Computed values

A nearest-neighbor Sc_Al–Nᵢ pair in aluminium nitride (charge 0, spin 1/2, about Cs symmetry, nucleus: Al with 4 N at 1.81 to 1.87 Å, 1.81 Å from the atom with the most spin, mean of 2 alike) was studied in PBEsol on HSE06 geometries, where its ²⁷Al quadrupolar coupling constant equals 4.80 MHz and its integrated spin magnetization in the atom's Voronoi volume equals 0.026 electrons.

Within HSE06, Nb_Al in corundum (aluminium oxide) (charge 0, spin 1, about C3 symmetry, nucleus: Al with 6 O at 1.84 to 1.97 Å, 2.86 Å from the atom with the most spin, mean of 3 alike) is found to have a ²⁷Al quadrupolar coupling constant of -2.16 MHz, an asymmetry parameter of the electric-field-gradient (EFG) tensor of 0.58, an integrated spin magnetization in the atom's Voronoi volume of 0.005 electrons, a l = 1 component of the spin population in the atom's PAW sphere of -0.001 electrons and a d-projected spin magnetization within the atom's PAW sphere of 0.001 electrons.